Calculated properties

formula  system  method  remark  log10 of the uptake rate on Ru(0001) over that on Al2O3 (150 °C)
Ru(0001) (clean) vs. a-Al₂O₃ (7.2 OH nm⁻²)  initial uptake of bis(ethylcyclopentadienyl)ruthenium after the inhibitor aniline (100 Pa; a full layer wherever it stays), P_prec = 10 Pa  transition-state theory on r²SCAN+rVV10 (no better than guessing on published processes)  this method missed its lab check on sticking probabilities; first steps on ideal surfaces, not a film's selectivity; one patch of a glass that a learned potential made; the slab has a lower form; this approach missed its lab check on selectivity; uptake on Ru(0001) may be too high  17.6